First-principles data

tetragonal Ru$_{2}$Co$_{2}$Cu$_{2}$AlGa (space group P4mm) | hybrid DFT (HSE06) (remark: doubtful: it includes the strain energy of another functional's geometry) | ΔE$_{f}$: -0.06 eV/atom
hexagonal KBaSb (space group P$\bar{6}$2m) | MS2 | ΔE$_{f}$: -0.79 eV/atom
orthorhombic BAl$_{3}$N$_{2}$As$_{2}$ (space group Cmm2) | DFT (PBEsol) | ΔE$_{f}$: -0.41 eV/atom
Pb4CGe3 (space group P3m1) | optB88-vdW | ΔE$_{f}$: 0.57 eV/atom
tetragonal Ta$_{2}$Ir$_{5}$RuC$_{4}$ (space group I4/mmm) | DFT (PBEsol) | ΔE$_{f}$: 0.69 eV/atom
NaCaP (space group F-43m) | MS2 | ΔE$_{f}$: -0.89 eV/atom
tetragonal AgCu$_{2}$SbS$_{4}$ (space group I$\bar{4}$2m) | DFT-LDA (remark: doubtful: it includes the strain energy of another functional's geometry) | ΔE$_{f}$: -0.26 eV/atom
SrHgIn3 (space group I4mm) | DFT (PBEsol) | ΔE$_{f}$: -0.37 eV/atom
hexagonal Y$_{2}$Co$_{6}$Al$_{3}$B (space group P$\bar{6}$m2) | DFT-LDA (remark: doubtful: it includes the strain energy of another functional's geometry) | ΔE$_{f}$: -0.41 eV/atom
monoclinic CdZnSeTe (space group Cc) | DFT (r2SCAN) | ΔE$_{f}$: -0.67 eV/atom
rhombohedral Sn$_{2}$GeS$_{6}$ (space group R$\bar{3}$) | optPBE-vdW | ΔE$_{f}$: -0.43 eV/atom
rhombohedral La$_{2}$PtNi$_{3}$ (space group R$\bar{3}$m) | WC | ΔE$_{f}$: -0.50 eV/atom
monoclinic Ba$_{4}$Ru$_{2}$SO$_{7}$ (space group C2/m) | DFT (PBEsol) | ΔE$_{f}$: -1.92 eV/atom
monoclinic Au$_{2}$InSn (space group Cm) | PET-OMat-S (machine-learned potential) | ΔE$_{f}$: -0.15 eV/atom
Mg2SnHgSe4 (space group C2/m) | PET-OMat-S+D3(BJ) (machine-learned potential) | ΔE$_{f}$: -0.74 eV/atom
hexagonal TaReGe (space group P$\bar{6}$2m) | hybrid DFT (HSE06) | ΔE$_{f}$: -0.27 eV/atom
orthorhombic LaPtGe$_{2}$ (space group Cmcm) | SevenNet-0 (machine-learned potential) | ΔE$_{f}$: -0.96 eV/atom
rhombohedral Co$_{3}$Ni$_{2}$AgSb$_{6}$ (space group R$\bar{3}$) | PET-OMat-S (machine-learned potential) | ΔE$_{f}$: -0.11 eV/atom
monoclinic NiGa$_{2}$P$_{3}$ (space group Cm) | SCAN | ΔE$_{f}$: -0.24 eV/atom
Mn4Fe2InGa (space group Pmmm) | r2SCAN-L (remark: doubtful: it includes the strain energy of another functional's geometry) | ΔE$_{f}$: 0.08 eV/atom
cubic Na$_{4}$Ta$_{3}$NbO$_{12}$ (space group Im$\bar{3}$m) | DFT (PBEsol) | ΔE$_{f}$: -2.67 eV/atom
rhombohedral V$_{2}$Mn$_{3}$CoGe$_{2}$ (space group R3m) | DFT (PBEsol) | ΔE$_{f}$: -0.36 eV/atom
tetragonal Ti$_{2}$HfIr$_{2}$CoAl$_{2}$ (space group P$\bar{4}$m2) | MACE-MPA-0 (machine-learned potential) | ΔE$_{f}$: -0.67 eV/atom
Al2Ga2Sb3As (space group P3m1) | DFT (PBEsol) | ΔE$_{f}$: -0.15 eV/atom